Computed values

Formula  Space group  Functional  Formation energy from the elements [eV atom⁻¹]
Cs2KReO4  I-4, no. 82  r2SCAN  -1.82
Th2Cr2C3  C2/m  r2SCAN  -0.24
Mg4TaPt5  P4/mmm, no. 123  r2SCAN  -0.86
Y4Ir7Ge6  Im-3m  r2SCAN  -0.94
Ce5ThN6  C2/m, no. 12  r2SCAN  -1.72
SrAs2O6  P-31m  r2SCAN  -1.93
Mn4FeCo10Si5  R-3m, no. 166  r2SCAN  -0.48
SrPtNpO6  P-31c, no. 163  r2SCAN  -2.34